Calculated properties

Na4K4SiGe3As8 (No. 5), -3.6% biaxial (001) strain at constant perpendicular cell length
functional: PBEsol+D3
remark: doubtful
hole mass (harmonic mean over directions): 1.075 m_e

ScGe2SbSe5 (No. 156)
functional: HSE06
theoretical smallest direct gap: 0.984 eV

W4TaCN4 (No. 187)
functional: r2SCAN
remark: doubtful: it includes the strain energy of another functional's geometry
energy of formation: -0.5 eV/atom

TiCrN2 (Imma)
functional: PBEsol
density of states within about 0.4 eV of the Fermi level: 0.476 states/eV per atom
spin polarisation near the Fermi level: 12.12 %
largest spin moment on one atom: 2.005 μB
energy relative to the P4/mmm order: 0.338 meV/atom

GaInN2 (No. 115), under uniaxial strain of +1.5% in the [001] direction
functional: SevenNet-l3i5 (machine-learned potential)
volume: 14 Å³/atom

PbO (lead(II) oxide), freestanding sheet
functional: PBE
theoretical smallest direct gap: 2.441 eV

Ti2CaBaO6 (No. 123), P4/mmm atomic arrangement with 33% mixed pairs
functional: PBE0
theoretical band gap: 4.0 eV

In3P2Sb (No. 119)
functional: LDA
energy of formation: -0.1 eV/atom

LuTl3 (Pm-3m)
functional: PBE
energy of formation: -0.1 eV/atom

C (carbon), freestanding sheet, +2% in-plane uniaxial strain perpendicular to the shortest lattice vector, other dimensions fixed
functional: PBE
remark: without LO-TO splitting
top optical phonon: 1513 cm-1

Al2AsSb (R3m)
functional: PBE
energy of formation: -0.3 eV/atom

SnWTe4 (No. 156)
functional: LDA
remark: doubtful: it includes the strain energy of another functional's geometry
energy of formation: 0.1 eV/atom

Al2Cr3TiC2 (No. 156)
functional: PBEsol
density of states within about 0.2 eV of the Fermi level: 0.594 states/eV per atom

Ge3Sn2SiN8 (No. 6), under uniaxial strain of +3% in the [100] direction
functional: PBEsol
longest distance from Ge to its first shell of neighbours: 1.876 Å
mean transverse strain: -0.876 %

Si (silicon) (No. 217), P = 2 GPa
functional: PBE0@PBE
theoretical smallest direct gap: 2.640 eV
expt.: Si (diamond, Fd-3m) at ambient pressure: smallest direct gap 3.35 eV (0 K, at zone centre)

double perovskite OsZnBa2O6, P = 3 GPa
functional: r2SCAN
density of states within about 0.2 eV of the Fermi level: 0.447 states/eV per atom
spin polarisation near the Fermi level: 100 %
largest spin moment on one atom: 0.876 μB